DFT results

1. lone Co adatom on TiN(111) with a complete NH adlayer where the next N atoms would sit: r2SCAN+rVV10 (remark: the adatom is metastable, as it's lower once it enters or rearranges the surface; it has partly or wholly broken a bond of the surface; an idealized termination) d(ad–H), shortest, most stable site 1.59 Å, vertical distance above the outermost atom of the clean surface, at the minimum-energy site -0.04 Å, Bader charge at the most stable site 0.84 e, absolute value of the Hirshfeld-projected spin moment on the adatom, most stable site 2.10 μB